DFT results

hexagonal MoN₂ (P6₃/mmc), under uniaxial strain of +1.6% in the [1-100] direction | RS-DDH | calculated bandgap energy: 1.4 eV